First-principles data

HSE06+SOC gives Ge/GaP<sub>0.375</sub>As<sub>0.625</sub> on Ge(110) (remark: this method failed a lab check: barrier for electrons) a conduction-band offset (GaP0.375As0.625 minus Ge) of 0.135 eV.
HSE06+SOC predicts that AlAs0.0625Sb0.9375/InAs0.9375Sb0.0625 on GaSb(001) has a conduction-band offset (InAs<sub>0.9375</sub>Sb<sub>0.0625</sub> minus AlAs<sub>0.0625</sub>Sb<sub>0.9375</sub>) of -1.392 eV, a valence-band offset (AlAs<sub>0.0625</sub>Sb<sub>0.9375</sub> minus InAs<sub>0.9375</sub>Sb<sub>0.0625</sub>) of 0.099 eV, a calculated band gap E<sub>g</sub> of AlAs<sub>0.0625</sub>Sb<sub>0.9375</sub> of 1.502 eV and a calculated band gap E<sub>g</sub> of InAs<sub>0.9375</sub>Sb<sub>0.0625</sub> of 0.208 eV.
HSE06+SOC gives Ge<sub>0.625</sub>Si<sub>0.375</sub>/Sn<sub>0.09375</sub>Si<sub>0.90625</sub> on Si<sub>0.75</sub>Ge<sub>0.25</sub>(001) a conduction-band offset (Sn0.09375Si0.90625 minus Ge0.625Si0.375) of -0.260 eV, a valence-band offset (Ge0.625Si0.375 minus Sn0.09375Si0.90625) of 0.264 eV, a calculated band gap E<sub>g</sub> of Ge0.625Si0.375 of 0.814 eV and a calculated band gap E<sub>g</sub> of Sn0.09375Si0.90625 of 0.818 eV.
HSE06+SOC predicts that Mg<sub>0.8125</sub>Cd<sub>0.1875</sub>S/ZnTe<sub>0.6875</sub>S<sub>0.3125</sub> on MgS<sub>0.5</sub>Se<sub>0.5</sub>(001) has a conduction-band offset (ZnTe0.6875S0.3125 minus Mg0.8125Cd0.1875S) of -0.005 eV, a valence-band offset (Mg0.8125Cd0.1875S minus ZnTe0.6875S0.3125) of -2.048 eV, a calculated band gap E<sub>g</sub> of Mg0.8125Cd0.1875S of 3.800 eV and a calculated band gap E<sub>g</sub> of ZnTe0.6875S0.3125 of 1.747 eV.
a dielectric-dependent hybrid+SOC gives K0.5Na0.5Ta0.5Nb0.5O3/LaGaO3 on SrTiO3(001) (remark: this method failed a lab check: barrier for electrons) a conduction-band offset (LaGaO<sub>3</sub> minus K<sub>0.5</sub>Na<sub>0.5</sub>Ta<sub>0.5</sub>Nb<sub>0.5</sub>O<sub>3</sub>) of 2.279 eV.
HSE06+SOC gives Zn<sub>0.625</sub>Mg<sub>0.375</sub>O/Zn<sub>0.8125</sub>Cd<sub>0.1875</sub>O on ZnO(0001) a conduction-band offset (Zn0.8125Cd0.1875O minus Zn0.625Mg0.375O) of -0.994 eV, a calculated band gap E<sub>g</sub> of Zn0.625Mg0.375O of 3.341 eV and a calculated band gap E<sub>g</sub> of Zn0.8125Cd0.1875O of 1.915 eV.
a dielectric-dependent hybrid+SOC gives Na<sub>0.5</sub>K<sub>0.5</sub>NbO<sub>3</sub>/CaZrO<sub>3</sub> on KTa<sub>0.25</sub>Nb<sub>0.75</sub>O<sub>3</sub>(001) (remark: this method failed a lab check: barrier for electrons) a conduction-band offset (CaZrO3 minus Na0.5K0.5NbO3) of 2.723 eV.
HSE06+SOC predicts that In0.4375Ga0.5625Sb/InAs on InAs(110) has a conduction-band offset (InAs minus In<sub>0.4375</sub>Ga<sub>0.5625</sub>Sb) of -0.867 eV and a calculated band gap E<sub>g</sub> of InAs of 0.300 eV.